A defect pair of strontium incorporated on the hafnium sublattice and zirconium incorporated on the hafnium sublattice (Sr_Hf–Zr_Hf) in ferroelectric orthorhombic hafnium dioxide was studied in r2SCAN meta-GGA (remark: the host may rearrange around Sr_Hf–Zr_Hf(+1); the host may rearrange around Sr_Hf(+1)), where its complex binding energy (Sr_Hf• + Zr_Hf× → (Sr_Hf–Zr_Hf)•, positive = bound) equals 0.01 eV.